Ni2In-type rubidium sulfide (P6₃/mmc) | a fit to the RPA's screening (on r2SCAN's bands) | inverse range of the screening 1.21 Å⁻¹
Na₅GaGe₂ (P2₁/m) | a fit to the RPA's screening (on r2SCAN's bands) | inverse range of the screening 0.97 Å⁻¹
Cs₄BiSbCl₁₂ (R3m) | a fit to the RPA's screening (on r2SCAN's bands) | inverse range of the screening 1.18 Å⁻¹
Ge₂SeS (P6₃mc) | a fit to the RPA's screening (on r2SCAN's bands) | inverse range of the screening 1.22 Å⁻¹
RbNaCdTe2 (I-4m2) | a fit to the RPA's screening (on r2SCAN's bands) | inverse range of the screening 1.11 Å⁻¹
chalcopyrite CuBS₂ | a fit to the RPA's screening (on r2SCAN's bands) | inverse range of the screening 1.39 Å⁻¹
defect chalcopyrite cadmium aluminum selenide (I4̄) | a fit to the RPA's screening (on r2SCAN's bands) | inverse range of the screening 1.18 Å⁻¹
K₂As (R3̄m) | a fit to the RPA's screening (on r2SCAN's bands) | inverse range of the screening 1.06 Å⁻¹
Fr₂NaAcCl₆ (Fm3̄m) | a fit to the RPA's screening (on r2SCAN's bands) | inverse range of the screening 1.22 Å⁻¹
Ba2SbI (R-3m) | a fit to the RPA's screening (on r2SCAN's bands) | inverse range of the screening 1.11 Å⁻¹
SrSiF₆ (strontium hexafluorosilicate) (F4̄3m) | a fit to the RPA's screening (on r2SCAN's bands) | inverse range of the screening 1.49 Å⁻¹
LiSO₃F (lithium fluorosulfonate) (C2/m) | a fit to the RPA's screening (on r2SCAN's bands) | inverse range of the screening 1.40 Å⁻¹
chalcopyrite LGSe | a fit to the RPA's screening (on r2SCAN's bands) | inverse range of the screening 1.17 Å⁻¹
LiGeCl3 (P63) | a fit to the RPA's screening (on r2SCAN's bands) | inverse range of the screening 1.21 Å⁻¹
BaAg₂SnSe₄ (I222) | a fit to the RPA's screening (on r2SCAN's bands) | inverse range of the screening 1.20 Å⁻¹
kesterite Ag₂ZnGeSe₄ | a fit to the RPA's screening (on r2SCAN's bands) | inverse range of the screening 1.21 Å⁻¹